Simulation summary

ZrPdSi [P31m], Al substituting for Si (next to 6 Pd and 3 Zr), 1 in 9 by r2SCAN+SOC => density of electronic states g(E) within roughly 0.4 eV on either side of the Fermi level 0.468 states/eV per atom
RbTlIn2Cl4 [P2/m] by DFT-PBEsol => Debye characteristic temperature from elastic data 134.0 K